Simulation summary

Calculations on an In atom (neighbours O at 2.16, 2.19, 2.20, 2.21 and 2.24 Å; H at 1.89 Å; nearest metal Ga at 3.09 Å; 1.89 Å from the defect) at interstitial H (charge -1; as H on metal; nearest metals In at 1.9 Å, In at 2.0 Å, Ga at 2.7 Å, Ga at 2.8 Å and Zn at 3.0 Å) in a-InGaZnO4 (cooling rate 3 K/ps) with r²SCAN ΔSCF (remark: not checked against measurements; a learned potential made the glass; usually not the lowest form at this charge; without the cell's charged background, about 0.2 eV higher per unit of positive charge) yield a XPS chemical shift ΔE_b of the In 3d level relative to its mean in the defect-free film of -0.22 eV.